DFT results

## 0.25 ML O(hcp)/Ru(0001)-(2×2), C atom (bonded to N and 3 C; one of 2 alike) of intact adsorbed SiH2(NHtBu)2, areal coverage of 0.57 per square nanometer
r2SCAN+rVV10 results
remark: at best metastable, as a reacted form is lower
carbon–nitrogen bond length: 1.48 Å
bonded C–C distance: 1.53 Å
z − z(top heavy atom of the adsorbate-free surface): 2.9 Å